DFT results

MACE-MPA-0 (machine-learned potential) gives Ti2WNbRu4 in P4/mmm (remark: without LO-TO splitting) a highest Γ-point phonon frequency of 257 1/cm.
GGA-PBEsol predicts that Ni3Zn3Al in R-3m has a modulus of rigidity (Hill average) of 51.85 GPa, a VRH Young's modulus of 139.0 GPa, an elastic constant C11 of 256.5 GPa, an elastic constant C12 of 106.6 GPa, an elastic constant C13 of 75.93 GPa and an elastic constant C33 of 278.1 GPa.
GGA-PBEsol gives La3As2P in P-3m1 an average DOS within approximately ±0.2 eV of the Fermi level of 0.116 states/eV per atom, a modulus of rigidity (Hill average) of 43.17 GPa, a VRH Young's modulus of 108.2 GPa, an elastic constant C11 of 127.3 GPa, an elastic constant C12 of 38.60 GPa and an elastic constant C13 of 53.33 GPa.
MACE-MPA-0 (machine-learned potential) predicts that NbPdGe in P-62m has a lowest Γ-point phonon frequency excluding acoustic modes (imaginary reported as negative) of 73.55 1/cm.